First-principles data

crystal, space group, system, method, remark, result, experiment
KGaPo2, I4/mcm, "(101) surface, 11.0 Å film", r2SCAN+D3(BJ)-ATM, -, surface energy 0.36 J/m², -
La2Pd4Ga3Si, C222, "neutral Ga vacancy (5-fold site), 30-atom cell", r2SCAN+rVV10, -, density of states within about 0.4 eV of the Fermi level 0.511 states/eV per atom, -
ZnZr2N (11-20), "R-3m, No. 166", 9.8 Å slab, r²SCAN, -, mean distance to the nearest neighbour 2.344 Å; distance between the film's outermost nuclei 8.168 Å; shortest distance between two atoms 2.081 Å, -
Ga7Zn5La, "C2, No. 5", "neutral gallium vacancy (V_Ga) (next to 5 Ga, 2 La and 5 Zn), 26-atom simulation cell", r2SCAN+rVV10, -, density of states within about 0.4 eV of the Fermi level 0.320 states/eV per atom, -
AlGaInSb3, "Pm, No. 6", "lead at the aluminum position (Pb_Al) (site 2 of 2), 1 in every 4 substituted", r2SCAN+rVV10, -, substitution energy 1.15 eV, -
cubic calcium fluoride, -, "chromium at the calcium position (Cr_Ca), 1 in every 8 substituted", mBEEF, doubtful, calculated widest gap near the Fermi level 2.546 eV, undoped CaF2 (Fm-3m): band gap = 12.0 eV (298 K)
Sn2NiCu3Ag2, "Pm, No. 6", "neutral silver vacancy (V_Ag) (next to 2 Ag, 4 Cu, 2 Ni and 4 Sn), relative to the pure elements, supercell of 32 atoms", r2SCAN+rVV10, -, formation energy 0.31 eV, -
Ca3Cu4Si2, C2/m, -, GGA-PBEsol, -, elastic Debye temperature 312.6 K, -